| compound | symmetry | case | functional | remark | result |
|---|---|---|---|---|---|
| Ge7Si9 | No. 8 | neutral V_Si defect (site 7 of 9), Ge-rich limit, 48-atom supercell | HSE06 hybrid DFT | doubtful: it includes the strain energy of another functional's geometry | E_f 4.25 eV |
| Pt2Si | P31m | Li substituting for Si (9-fold site), 1 in 9 | r2SCAN meta-GGA | - | substitutional energy 1.06 eV |